With PBEsol with spin–orbit coupling + Landauer transport, we obtain for the Σ9 (111)/(-1-15)[1-10] asymmetric tilt grain boundary in bcc Ta (remark: the same calculation in r2SCAN missed its lab check; may depend on the cell's size) a resistance-area product of 1.03 fΩ m², a R̄ (incident from (111) grain) of 64.1 %, a R̄ (incident from (-1-15) grain) of 65.0 % and a specific Landauer conductance (per unit area) of 0.6297 ×10¹⁵ S/m².
Calculations on the reaction Ru(chd)(CO)3 → Ru(chd)(CO)2* + CO (Ru(chd)(CO)3 = tricarbonyl(1,3-cyclohexadiene)ruthenium) on AlN(0001) with every outermost Al atom capped, 75% by NH2 and 25% by NH3 (1.00 nm² cell) with rev-vdW-DF2//r2SCAN+rVV10 (remark: not checked against measurements; the polar slab has an unscreened field) yield a reaction energy with the products still adsorbed, referenced to the separated reactants of 1.61 eV, an overall reaction energy, separated reactants to separated products of 1.78 eV and a desorption energy of the gaseous by-product of 0.17 eV.
With transition-state theory on ωB97M(2)//PBE0-D3(BJ), we obtain for the gas-phase reaction SiF3(O2CH) → SiHF3 + CO2 (remark: not checked against measurements) a log10 of the high-pressure-limit rate constant in s⁻¹ at 200 °C of -13.4, a log10 of the high-pressure-limit rate constant in s⁻¹ at 300 °C of -8.8 and a log10 of the high-pressure-limit rate constant in s⁻¹ at 400 °C of -5.5.
Calculations on a surface Mo atom (bonded to 10 Mo, and to Cl of the adsorbate; level with the adsorbate-free surface's top heavy atom; one of 2 alike) beside the adsorbed product of the step HfCl4 → HfCl3* + Cl* on bare Mo(110) (coverage 0.89 per nm²) with r2SCAN+rVV10 (remark: the product may have lower forms) yield a minimum Mo–Mo bond length of 2.66 angstrom, a length of the longest molybdenum–molybdenum bond of 3.14 angstrom and a Mo(surface)-Cl(adsorbate) bond distance of 2.56 angstrom.
Calculations on the band of the antisymmetric Mo-Cl stretch of Cl bonded to Mo (the higher in wavenumber of 2 such; one mode per cell) at the reacting site before the step O-MoCl4* + NH3 → O-MoCl3(NH2)* + HCl (earlier: MoCl5 binds at O-H and loses Cl as HCl) on (101) surface of α-cristobalite SiO2 with 4.9 Q³ silanols/nm² (1.6 nm² cell) with PBEsol yield a ⟨d⟩ of the stretching bonds of 2.236 angstrom.
With CCSD(T)//ωB97X-D3(BJ), we obtain for H⁻ formation from gaseous TaHCl2 by electron-induced ion-pair dissociation, leaving TaCl2⁺ (remark: not checked against measurements) a 0 K thermochemical limit for the reaction of 10.15 eV.
With RPBE//r2SCAN+rVV10, we obtain for the reaction SiH2(g) + H* → SiH3* (insertion in a surface bond) at a surface Si atom on H-covered 4H-SiC(11-20) (1.07 nm² cell) (remark: not checked against measurements) a transition-state energy relative to the adsorbed state of 0.11 eV and a barrier for the reverse reaction of 1.60 eV.
With optB86b-vdW, we obtain for a bilayer of MoSSe (S-Mo-Se from the bottom) on MoSe2 sliding from AbA BcB to AbA CaC stacking (sites lettered from the bottom, anions in capitals, strained to a common lattice) (remark: not checked against measurements) a lattice const. of 3.257 angstrom, a change in electrostatic potential difference across the slab (vacuum above minus vacuum below) of 127.8 mV and a reversible 2D polarisation P_⊥ (half the absolute change in perpendicular dipole moment per unit area) of 0.566 pC/m.
With scalar-relativistic r2SCAN, we obtain for the lithium–gold neutral-atom pair in isolation (lowest electronic state found, positive if the Au end is positive) a dipole moment with the atoms 0.125 Å apart of -0.08 D, a dipole moment with the atoms 0.15 Å apart of -0.08 D, a dipole moment with the atoms 0.2 Å apart of -0.12 D, a dipole moment with the atoms 0.25 Å apart of -0.21 D, a dipole moment with the atoms 0.3 Å apart of -0.30 D and a dipole moment with the atoms 0.35 Å apart of -2.12 D.
Calculations on wurtzite GaN with Be on 16.7% of the cation sites and Ti on 16.7% of the cation sites (stress-free, one quasi-random Ga32Be8Ti8N48 cell) with r2SCAN+rVV10 yield a mean Born effective charge of Ga, ⊥ c of 2.71 e, a mean Born dynamical charge of Ga along [0001] or [001] (c axis) of 2.84 e, a mean Born effective charge of Be, ⊥ c of 1.89 e, a mean Born dynamical charge of Be along [0001] or [001] (c axis) of 1.98 e, a mean Born effective charge of Ti, ⊥ c of 3.57 e and a mean Born dynamical charge of Ti along [0001] or [001] (c axis) of 4.07 e.
With rev-vdW-DF2//r2SCAN+rVV10, we obtain for the reaction Ge-H* + HfCl4 → Ge-HfCl3* + HCl (ligand exchange on a hydrogen-ended surface) on Ge(100) (2×1) surface with two H per dimer, one on each dimer atom (1.28 nm² cell) (remark: not checked against measurements) a ΔE_ads before reaction (negative if bound) of -0.46 eV, a reaction energy ΔE, separated reactants → separated products of 1.08 eV, a product-complex energy relative to the separated reactants (products adsorbed, not yet desorbed) of 0.72 eV and a desorption energy of the gaseous product of 0.36 eV.
Calculations on the Cl dopant at the O site of amorphous In-Ga-O with cation ratio In:Ga = 3:1 (at an O site originally bonded to In at 2.15 Å, In at 2.16 Å, In at 2.17 Å, In at 2.21 Å) with HSE06 (relaxed in HSE06) (remark: a learned potential made the glass; not checked against measurements; one site in one model) yield a transition level ε(-/+) measured down from the CBM of -0.73 eV.